Crystal	Space group	Method	Lattice constant a [Å]	Lattice constant b [Å]	Lattice constant c [Å]	Density [g/cm³]	Mean distance to the nearest neighbour [Å]	Mean distance from Nb to its 12 nearest neighbours [Å]
Nb₂FeZn	Cmmm	DFT-r2SCAN	4.061	4.067	7.245	8.522	2.668	2.774